| crystal | case | functional | remark | adsorption energy (negative if bound) [eV] |
|---|---|---|---|---|
| Zr(NMe2)4 adsorbed on Ge(100)-(2×1), with one H on each dimer atom | associative (non-dissociative) adsorption at 0.78 nm⁻² | rev-vdW-DF2//r2SCAN+rVV10 | not checked against measurements | -0.60 |